First-principles data

Mo (Im-3m, #229), silver replacing molybdenum at the 71-degree mixed (1/2)⟨111⟩ dislocation, Burgers vector b = 1/2⟨111⟩, ξ = ⟨111⟩, glide on (110), linear defect density of 1 per 8.1 Å
functional: r²SCAN on PBEsol geometries
remark: this method missed its lab check in other metals
defect–dislocation interaction energy, with attraction counted as positive: 0.95 eV

Si (Fd-3m, #227), substitutional Ni on the Si site at the 90° Shockley partial dislocation, Burgers vector 1/6⟨112⟩, line along ⟨110⟩, glide plane (111), core structure: glide set, with the double-period reconstruction, one defect per 15.4 Å of line
functional: HSE06 on r²SCAN geometries
remark: the same calculation in r2SCAN missed its lab check
binding energy to the dislocation (positive = attractive) for a mid-gap Fermi level, charge state 0 at the core and -1 in the bulk: 1.30 eV
segregation energy to the dislocation for charge state 0, sign chosen so that positive means attraction: 1.30 eV
segregation energy to the dislocation for charge state -1, sign chosen so that positive means attraction: 1.21 eV

GaAs (F-43m), N on As's site at the As core of the Lomer edge dislocation, Burgers vector 1/2⟨110⟩, line along ⟨110⟩, glide plane (001), core structure: 5/7 ring, one defect per 16.0 Å of line
functional: HSE06 on r²SCAN geometries
remark: the same calculation in r2SCAN missed its lab check in Si; the crystal between the cell's cores is strongly sheared
dislocation binding energy for a Fermi level 0.28 eV above the valence band maximum, positive if attractive: 1.80 eV
dislocation binding energy for a Fermi level 0.69 eV above the valence band maximum, positive if attractive: 1.80 eV

W (Im-3m, #229), Ti_W at the 1/2⟨111⟩ screw dislocation, b = 1/2⟨111⟩, line direction ⟨111⟩, defect spacing of 8.2 Å along the line
functional: r²SCAN on PBEsol geometries
remark: this method missed its lab check; only the best place tried, as it's hardly bound or is repelled
defect–dislocation interaction energy, with attraction counted as positive: 0.03 eV